A Cl atom (bonded to 2 Zn of the surface) of reacted SiCl4 (split into Cl3Si (on O) and Cl (on Zn)) on fluorinated wurtzite ZnO(10-10), with 11.9 F per nm² (coverage 0.75 per nm²) was studied in PBEsol ΔSCF on r²SCAN+rVV10 geometries (remark: its lab check passed, but had no case like this; the surface is metastable, as it has a lower form; other products may be lower), where its Cl 2p3/2 BE (vs. E_vac of the adsorbate-free surface, one-point calibration to experiment) equals 205.50 eV.